Calculated properties

## Pbam Bi2Al4O9(100) on I-42d CuInS2(110), fit 2
r2SCAN+rVV10 results
work of separation: 0.716 J/m²
shortest distance across: 1.84 Å
interface dipole: -1.68 eV

## Nb3Au(111)/AgCu2PS4(010)
r2SCAN+rVV10 results
remark: this method failed a lab check: work of separation
work of separation: 3.10 J/m²

## cubic La(100)/bcc W(110)
r2SCAN+rVV10 results
work of separation: 2.82 J/m²
shortest distance across: 2.75 Å
contact potential: -2.21 eV

## Re(0001)/RbHoSe2(0001)
r2SCAN+rVV10 results
remark: this method failed a lab check: work of separation
work of separation: 0.439 J/m²

## Pnma SrH2(011) on F-43m CdSe(110)
r2SCAN+rVV10 results
work of separation: 1.15 J/m²
shortest distance across: 1.89 Å
interface dipole: -1.56 eV

## bcc W(110)/Gd2Sn2O7(110)
r2SCAN+rVV10 results
remark: this method failed a lab check: work of separation
work of separation: 1.51 J/m²

## R-3m RbDyO2(10-14) on P42/mnm GeO2(110)
r2SCAN+rVV10 results
work of separation: 1.23 J/m²
shortest distance across: 1.76 Å
interface dipole: -3.50 eV

## Sm(0001)/Mo2N(001)
r2SCAN+rVV10 results
work of separation: 3.26 J/m²
shortest distance across: 2.40 Å
contact potential: -0.347 eV